HSE06 gives orthorhombic In2Sc2LuNaSe6 (Cmcm) a calculated band gap E_g of 1.1 eV.
r2SCAN+rVV10 gives orthorhombic TiNa2As2 (Ibam) a D_calc of 3.21 g/cm³, an energy above the lowest-energy combination of other phases of 78 meV/atom and a cohesive energy of the solid of 3.36 eV/atom.
r2SCANh predicts that rhombohedral CrRbTe2 (R-3m) has a calculated direct gap E_g^dir of 1.44 eV, a calculated electronic band gap E_g with SOC included of 0.60 eV, a D_calc of 5.23 g/cm³ and an energy above the lowest-energy combination of other phases of -23 meV/atom.
DD-r2SCANH predicts that Si33C31 (Pm) has a calculated band gap E_g of 2.3 eV.
r2SCAN gives Cu8As15TeO48 (C2) a ΔE_f of -1.1 eV/atom.
r2SCAN gives monoclinic WKO3F (P2_1/m) a ΔE_f of -2.6 eV/atom.
r2SCAN+rVV10, without spin-orbit coupling, averaged at 300 K, over all directions gives CaMg2Mn2(CN2)5 (P-1) an average hole effective mass of 2.13 m0.
HSE06 gives Gd6Y6Al16Si3O48 (R3) a calculated band gap E_g of 5.4 eV.
r2SCAN gives hexagonal Fe3LaSi2 (P6/mmm) a G of 25 GPa and a modulus of elasticity of 69 GPa.
HSE06 gives Mg2ZnO3 (Cmc21) a calculated direct gap E_g^dir of 4.34 eV.
the study of adsorption in HSE06+D4 (starting from r2SCAN's structures) predicts that the (0001) face of rhombohedral Al4Zn (R-3m) has an energy change on oxygen adsorption using the HSE06 hybrid functional with Grimme's D4 dispersion of -1.86 eV.
r2SCAN predicts that the (102) face of orthorhombic WScC2 (Pnma) has a workfunction of 3.9 eV.
r2SCAN predicts that orthorhombic CuSi2P3 (Imm2) has a ΔE_f of -0.3 eV/atom.
r2SCAN+U predicts that α-VNaO3 has a ΔE_f of -2.4 eV/atom. In experiments on it, the formation enthalpy is -1151 kJ/mol (298 K).
HSE06 gives tetragonal ScOI (P4/m) a volume of 34 Å³/atom.
r2SCAN gives NbMoAs2S4 (P21/m) a G of 24 GPa and a modulus of elasticity of 60 GPa.
r2SCAN+rVV10 gives rhombohedral VSb2I2 (R-3m) a ΔE_f of -0.5 eV/atom.
RPBE gives the (010) face of orthorhombic In3Sr7O2 (Cmmm) a RPBE adsorption energy of N of -0.40 eV.
GW (G₀W₀@r2SCAN) predicts that monoclinic AgY6Lu5O18 (Cm) (start: r²SCAN) has a calculated band gap E_g of 2.7 eV.
r2SCAN gives monoclinic AuLa2Rb3S4 (P2_1/m) a ΔE_f of -1.8 eV/atom.
r2SCAN gives the (211) face of monoclinic ordered Ba0.5Ca0.5H2 (P2_1/c) an E_surf of 0.5 J/m².
r2SCAN gives tetragonal RuZr2LaSb (P4/nmm) a D_calc of 7.43 g/cm³, an energy above the lowest-energy combination of other phases of 92 meV/atom, a cohesive energy of the solid of 5.64 eV/atom and a D(E_F) of 0.46 per eV per atom.
r2SCAN predicts that orthorhombic Sn2GaCo3Ta3 (Imm2) has a B_0 of 175 GPa.
r2SCAN+rVV10 predicts that CsBa16O16 (Cmmm) has a magnetization M of 0.0 μB per atom.
r2SCAN gives monoclinic TaSnO4 (C2/c) a calculated direct gap E_g^dir of 2.62 eV.
r2SCAN+U predicts that olivine LiFeAsO4 (Pnma) has a D_calc of 4.27 g/cm³ and an energy above the lowest-energy combination of other phases of 7 meV/atom.
r2SCAN predicts that monoclinic In31GdO48 (P2) (remark: the magnetic order is undecided) has a largest site-resolved magnetic moment of 6.83 μ_B, a μ_0M of 0.08 T and an energy change from FM to the most stable non-FM ordering of 0.0 meV per magnetic atom.
r2SCAN gives orthorhombic Ba8Hf8O25 (Pmmm) a volume of 14 Å³/atom.
r2SCAN gives Ti6NbV7S26 (P-3) a ΔE_f of -1.3 eV/atom.
r2SCAN gives the H_i defect in hexagonal TaZrN2 (P6_3/mmc) a binding energy of an extra hydrogen atom to the host lattice of -1.29 eV, a volume change on inserting one H atom of 2.7 Å3 and a Δμ_tot of the cell upon incorporation of a single H atom of 0.00 μ_B.
r2SCAN predicts that Zn11SnTe8Se4 (P1) has a D_calc of 5.50 g/cm³, an energy above the lowest-energy combination of other phases of 58 meV/atom and a cohesive energy of the solid of 2.57 eV/atom.
r2SCAN predicts that Na2BeSiSe4 (I-42m) has a magnetization M of 0.0 μB per atom.